DFT results

When Fe5Pt3PdNi(110) surface in P4mm (3.8 Å slab) is calculated with DFT-r2SCAN, the surface formation energy is 2.1 J m⁻².
When Pt2SnBi(11-20) surface in P-6m2 (10.6 Å slab) is calculated with r2SCAN-L (remark: doubtful: it includes the strain energy of another functional's geometry), the surface formation energy is 0.7 J m⁻².
When RuRh2NiAl4(110) surface in P4mm (8.4 Å slab) is calculated with DFT-PBEsol, the surface formation energy is 2.2 J m⁻².
We ran SevenNet-0 (machine-learned potential) on V5Pd(110) surface in C2/m (11.4 Å slab) and found that its surface formation energy is 2.6 J m⁻².
We ran mBEEF on the (001) surface of Te (tellurium) in Pm-3m (13.0 Å slab) and found that its surface formation energy is 0.1 J m⁻².
We ran DFT-HSE06 on SrMnNiGe2(100) surface in I-4m2 (8.3 Å slab) (remark: doubtful: it includes the strain energy of another functional's geometry) and found that its surface formation energy is 1.1 J m⁻².
When CoFe(110) surface in Pm-3m (7.9 Å slab) is calculated with DFT-HSE06 (remark: doubtful: it includes the strain energy of another functional's geometry), the surface formation energy is 2.7 J m⁻².
We ran BEEF-vdW on Ti2ZrMoC4(11-20) surface in R3m (7.8 Å slab) (remark: doubtful: it includes the strain energy of another functional's geometry) and found that its surface formation energy is 3.0 J m⁻².
When Rh2Pt(100) surface in Pnma (10.8 Å slab) is calculated with DFT-r2SCAN, the surface formation energy is 2.4 J m⁻².
When InPd4Sb3(100) surface in Imm2 (8.1 Å slab) is calculated with DFT-HSE06 (remark: doubtful: it includes the strain energy of another functional's geometry), the surface formation energy is 0.9 J m⁻².
When CaInF6(001) surface in Fm-3m (4.3 Å slab) is calculated with r2SCAN+D3(BJ), the surface formation energy is 0.4 J m⁻².
We ran PET-MAD-S 1.6 (machine-learned potential) on Ga3PAs2(110) surface in C222_1 (15.9 Å slab) and found that its surface formation energy is 1.2 J m⁻².